Calculated properties

With PBEsol, we obtain for BiAlNb6 (Pm-3, cubic) (fixed Nb6InBi cell) a lowest optical phonon at the zone centre (negative if imaginary) of 88.64 cm⁻¹.
Calculations on BaCaAu2Ag2 (P-3m1) with HSE06 yield a lowest optical phonon at the zone centre (negative if imaginary) of 42.86 cm⁻¹.
With LDA, we obtain for Ag3VTe4 (P-43m) a lowest optical phonon at the zone centre (negative if imaginary) of 38.52 cm⁻¹.
Calculations on Ge5S4Te (R-3m) with PBEsol yield a lowest optical phonon at the zone centre (negative if imaginary) of -103.9 cm⁻¹.
Calculations on Au2InSb (Pm, monoclinic) (+1.5% strain applied along the [010] axis) with PBEsol yield a lowest optical phonon at the zone centre (negative if imaginary) of 39.12 cm⁻¹.
With PBEsol, we obtain for In2GaN2As (P3m1) (+1.5% shear strain between [1-100] and [11-20]) a lowest optical phonon at the zone centre (negative if imaginary) of 55.37 cm⁻¹.
With PBEsol, we obtain for PbSnRh10 (C2/m, monoclinic) a lowest optical phonon at the zone centre (negative if imaginary) of 75.57 cm⁻¹.
Calculations on Mg4SnSe2Te3 (R3m) (+2% biaxial strain in the (0001) plane) with PET-OMat-S (machine-learned potential) yield a lowest optical phonon at the zone centre (negative if imaginary) of 41.87 cm⁻¹.
With PET-MAD-S 1.6 (machine-learned potential), we obtain for Zn3Pd2 (R-3m, rhombohedral) a lowest optical phonon at the zone centre (negative if imaginary) of 113.5 cm⁻¹.
With PBEsol, we obtain for BiHgKBr3Cl3 (P1, triclinic) (remark: doubtful: it relaxed to a cell whose proportions differ from the given one's by over 8%) a lowest optical phonon at the zone centre (negative if imaginary) of 24.01 cm⁻¹, a mean electronic relative permittivity of 3.699 and a long-wavelength refractive index (mean over directions) of 1.923.
With SevenNet-0 (machine-learned potential), we obtain for ScSbSe (P4/nmm, tetragonal) a lowest optical phonon at the zone centre (negative if imaginary) of 50.27 cm⁻¹.
Calculations on GeSi5 (P3m1, trigonal) with r²SCAN yield a lowest optical phonon at the zone centre (negative if imaginary) of 91.26 cm⁻¹, a mean lattice thermal conductivity at 300 K of 72.62 W/(m K), a lattice thermal conductivity across the c axis at 300 K of 81.83 W/(m K), a lattice thermal conductivity along the c axis at 300 K of 54.20 W/(m K) and a mean lattice thermal conductivity at 300 K with a single isotope of each element of 82.34 W/(m K).
With PBEsol, we obtain for ordered BeSe0.4Te0.6 (I-4m2, tetragonal) a lowest optical phonon at the zone centre (negative if imaginary) of 68.58 cm⁻¹, a mean electronic relative permittivity of 7.066, a mean lattice thermal conductivity at 300 K of 38.98 W/(m K), a lattice thermal conductivity across the c axis at 300 K of 46.69 W/(m K), a mean lattice thermal conductivity at 300 K with a single isotope of each element of 57.43 W/(m K) and a long-wavelength refractive index (mean over directions) of 2.658.
Calculations on TaIr5 (Cmmm) (+1.5% biaxial strain in the (001) plane) with r²SCAN yield a lowest optical phonon at the zone centre (negative if imaginary) of 104.3 cm⁻¹.
Calculations on Sn2AuNi2 (P3m1, trigonal) (at 6 GPa) with PBEsol yield a lowest optical phonon at the zone centre (negative if imaginary) of 76.91 cm⁻¹.
Calculations on SnHg3Se2Te2 (Fmm2) (on the lattice of SnPb3Se2Te2) with r²SCAN yield a lowest optical phonon at the zone centre (negative if imaginary) of -57.20 cm⁻¹.